Computed values

At the HSE06 level, a Si dangling bond backed by two C and one N near the nitrided SiO2/4H-SiC(11-20) interface (0.6 Å into the 4H-SiC from interface 2, total charge 0, reaction: Si• + H2O → Si-OH + H) (remark: one path at one site in one model; the bonds that change differ from those named; an end point may not be fully relaxed; the path dips below its start; the reactants have a lower arrangement; not checked against measurements) shows a ΔEIS vs. DB⁰ + H2O(g) of -0.03 eV.

According to RPBE, a Si dangling bond (backed by three N) near the interface of Si3N4 on the polar faces of Al0.25Ga0.75N (1.0 Å into the amorphous Si3N4 from interface 2, the N face, (000-1), of Al0.25Ga0.75N against Si3N4, total charge 0, reaction: Si• + H2O → Si-OH + H) (remark: one path at one site in one model; the released atom ends up bonded, not free; not checked against measurements) has a ΔEIS vs. DB⁰ + H2O(g) of 0.54 eV, a ΔETS vs. DB⁰ + H2O(g) of 1.62 eV and a final-state energy relative to the isolated neutral dangling bond and gas-phase H2O of 0.86 eV.

At the r2SCAN level, a germanium dangling bond back-bonded to three germanium atoms near the interface of GeO2 with Ge(001) (1.5 Å into the Ge from interface 2, total charge 0, reaction: Ge• + H2O → Ge-OH + H) (remark: one path at one site in one model; the released atom ends up bonded, not free; an end point may not be fully relaxed; not checked against measurements) shows a ΔEIS vs. DB⁰ + H2O(g) of -0.07 eV.

At the RPBE level, a Si dangling bond back-bonded to three O atoms near the Si(001)/SiO2 interface, model 2 (2.6 Å into the amorphous SiO2 from interface 1, total charge 0, reaction: Si• + H2O → Si-OH + H) (remark: one path at one site in one model; not checked against measurements) shows a ΔEIS vs. DB⁰ + H2O(g) of 0.32 eV, a ΔETS vs. DB⁰ + H2O(g) of 1.39 eV and a final-state energy relative to the isolated neutral dangling bond and gas-phase H2O of 0.28 eV.

At the HISS level, three-coordinated Si defect (2 × Si, 1 × O neighbors) near the interface of Si(001) with a SiO2/HfO2 stack, SiO2 next to the Si (0.5 Å into the Si from interface 4, the lower (001) face of Si against SiO2, total charge 0, reaction: Si• + H2O → Si-OH + H) (remark: one path at one site in one model; the molecule starts bonded to another atom; the released atom ends up bonded, not free; not checked against measurements) shows a ΔEIS vs. DB⁰ + H2O(g) of -1.27 eV.

According to HISS, Si dangling bond (Ge, O, Si back bonds) near the interface in HfO2/SiO2/Si0.5Ge0.5(001) strained to match Si (0.7 Å into the Si0.5Ge0.5 from interface 1, the upper (001) face of Si0.5Ge0.5 against SiO2, total charge 0, reaction: Si• + H2O → Si-OH + H) (remark: one path at one site in one model; the molecule starts bonded to another atom; the released atom ends up bonded, not free; not checked against measurements) has a ΔEIS vs. DB⁰ + H2O(g) of -1.59 eV.